Q: What does SevenNet-l3i5 (machine-learned potential) give for LuTiB2O6 (R-3)?
A: The bulk modulus B0 is 160 GPa.

Q: What does revPBE give for La2InGaO6 (R-3)?
A: The V/N is 13.7 Å³ per atom.

Task: estimate the r2SCAN+D3(BJ) result for a (100) film of Hf2Pd (about 8 Å thick, with Ag for the outermost Pd).
Answer: E_vac − EF 3.48 eV

Task: estimate the r2SCAN result for Si substituting for As in zinc-blende GaAs (F-43m) (25% Si).
Answer: a-axis length 5.653 Å and average distance from the dopant site to its 4 nearest neighbors 2.402 Å

Task: estimate the PBE result for yttrium scandate (P3m1).
Answer: formation enthalpy -3.45 eV/atom

Experiment gives BN (cubic, F-43m) an electron affinity of -0.3 eV.
Task: estimate the vdW-DF2 result for a sheet of r-BN (R3m) (4 layers) (remark: doubtful).
Answer: electron affinity χ 1.58 eV

Task: estimate the PBEsol result for a Zn-for-Al substitution (next to 2 N) in In2Al2N3P (Pmm2) (1 in 8).
Answer: substitution energy E_sub 1.26 eV

Q: What does PBEsol give for the (100) surface of Cs5ClBr4 (I4/m) (5.6 Å film)?
A: The VBM depth below vacuum is 5.46 eV.

Task: estimate the PBEsol result for neutral H in an interstitial position in ditantalum silicide (I4/mcm) (24-atom cell).
Answer: electronic density of states near the Fermi level (within about 0.4 eV) 0.561 states/eV per atom

Task: estimate the r2SCAN+SOC result for P substituting for S in Pd4S (P-421c) (1 in 8).
Answer: electronic density of states near the Fermi level (within about 0.4 eV) 0.548 states/eV per atom

Q: What does PBE give for a (0001) film of Ti3In (about 7 Å thick, with Sn for the outermost In)?
A: The E_vac − EF is 4.21 eV.

Q: What does r2SCAN give for an I-for-Te substitution in AgTlTe (Pnma) (1 in 8)?
A: The a-axis length is 8.729 Å, the unit-cell parameter b is 5.025 Å, the lattice parameter c is 7.934 Å, the average distance from the dopant site to its 4 nearest neighbors is 3.232 Å and the relative change in volume per atom is 1.757 %.

Q: What does LDA give for a Ru2Pt(001) slab (Immm) (4.1 Å film)?
A: The E_vac − EF is 4.24 eV.

Q: What does PET-OMat-S (machine-learned potential) give for the (10-10) surface of Mn2P (P-62m) (5.2 Å film)?
A: The surface energy γ is 1.91 J/m^2.

Task: estimate the PBEsol result for B2 AlRu (Pm-3m).
Answer: electronic density of states near the Fermi level (within about 0.2 eV) 0.809 states/eV per atom and average electron speed at the Fermi level 5.491 10⁵ m/s

Q: What does LDA give for a Sn-for-Si substitution (next to 5 Si, 1 Ta and 4 W) in TaW3Si8 (Cmmm) (1 in 24)?
A: The electronic density of states near the Fermi level (within about 0.4 eV) is 0.236 states/eV per atom.

Q: What does MACE-MPA-0 (machine-learned potential) give for Ir2RhAl3 (P-3m1)?
A: The arithmetic mean of the Voigt and Reuss shear moduli is 107.3 GPa, the Young's modulus E in the Hill approximation is 280.2 GPa, the highest phonon frequency at q = 0 for the cell used in the calculation is 309.6 cm⁻¹, the alloy formation enthalpy from the Pm-3m parent compounds IrAl and RhAl is -1.710 meV per atom, the νH is 0.305 and the longitudinal sound velocity vl (polycrystalline) is 5.758 km s⁻¹.

Task: estimate the LDA result for a C54-titanium disilicide(100) slab (6.0 Å film).
Answer: surface energy γ 2.52 J/m^2

Task: estimate the PBE result for a hafnium germanate(100) slab (Cmmm) (13.1 Å film).
Answer: surface energy γ 0.82 J/m^2

Q: What does HSE06@PBE give for a SrCaZn4P4(010) slab (C2/m) (6.0 Å film)?
A: The calculated Eg (direct) is 1.625 eV.

Q: What does GFN1-xTB (tight binding) give for B4P3N (Pm-3m)?
A: The V/N is 9.5 Å³ per atom.

Task: estimate the r2SCAN+D3(BJ) result for a Si-for-P substitution in PAsO4 (Pnma) (1 in 8).
Answer: a-axis length 8.374 Å, unit-cell parameter b 5.072 Å, lattice parameter c 7.153 Å, average distance from the dopant site to its 4 nearest neighbors 1.625 Å and relative change in volume per atom 1.223 %

Q: What does optB88-vdW give for a CdSnPAs(11-20) slab (R3m) (4.2 Å film)?
A: The VBM depth below vacuum is 5.49 eV.

As measured, SiO2 (amorphous) has an ionisation energy of 9.4 eV.
Task: estimate the PBE result for the (100) surface of stishovite (SiO2) (P42/mnm) (10.5 Å film).
Answer: VBM depth below vacuum 8.97 eV